PBE+D3(BJ) predicts that 3R-MoS2 (R3m) (+2.25% biaxial strain in the (0001) plane) has a strain energy of 14.22 meV per atom and an average of the two in-plane principal stresses (tension taken as positive) of 5.908 GPa.

PET-OMat-S (machine-learned potential) gives ZrTaNbN3 (Amm2) (+1.5% uniaxial strain along [100]) a strain energy of 3.323 meV per atom and a σ (uniaxial, tension positive) of 6.203 GPa.

CHGNet 0.3.0 (machine-learned potential) gives monoclinic Ga3AsP2O12 (C2) (+0.8% equibiaxial strain in (001)) a strain energy of 0.179 meV per atom and an average of the two in-plane principal stresses (tension taken as positive) of 0.226 GPa.

PET-OMAD-S (machine-learned potential) predicts that monoclinic Al7Ga2P3As6 (Cm) (-3% [100] uniaxial strain) has a strain energy of 6.316 meV per atom and a σ (uniaxial, tension positive) of -3.024 GPa.

DFT-LDA gives FeAsS (P21/c) (-1% biaxial strain in the (100) plane) a strain energy of 4.186 meV per atom and an average of the two in-plane principal stresses (tension taken as positive) of -4.841 GPa.

SevenNet-0 (machine-learned potential) predicts that rhombohedral AgBiSe2 (-1.2% equibiaxial strain in (11-20)) has a strain energy of 1.581 meV per atom and an average of the two in-plane principal stresses (tension taken as positive) of -0.848 GPa.

PET-OMAD-S (machine-learned potential) predicts that hexagonal YSi2 (+1% equibiaxial strain in (0001)) has a strain energy of 2.143 meV per atom and an average of the two in-plane principal stresses (tension taken as positive) of 1.784 GPa.

GFN1-xTB (tight binding) gives orthorhombic Ti4CN3 (Cmmm) (+1.6% uniaxial deformation along [001], cell otherwise fixed) a strain energy of 3.131 meV per atom and a σ (uniaxial, tension positive) of 6.061 GPa.

PET-OMat-S (machine-learned potential) predicts that tetragonal RuNiAl2 (P4/mmm) (+1.6% uniaxial deformation along [001], cell otherwise fixed) has a strain energy of 2.956 meV per atom and a σ (uniaxial, tension positive) of 4.435 GPa.

DFT (PBEsol) predicts that trigonal Rb4PtPdC4 (P-3m1) ((0001) plane strained biaxially by +3%, remaining dimensions unchanged) has a strain energy of 7.071 meV per atom and an average of the two in-plane principal stresses (tension taken as positive) of 1.412 GPa.

MACE-MPA-0 (machine-learned potential) predicts that tetragonal Fe2Co6NiSi3 (I4/mmm) (-1% [100] uniaxial strain) has a strain energy of 0.581 meV per atom and a σ (uniaxial, tension positive) of -1.602 GPa.

SevenNet-l3i5 (machine-learned potential) gives orthorhombic Cs2Pb2ClBr5 (Fmm2) (-2.4% equibiaxial strain in (010)) a strain energy of 4.977 meV per atom and an average of the two in-plane principal stresses (tension taken as positive) of -0.847 GPa.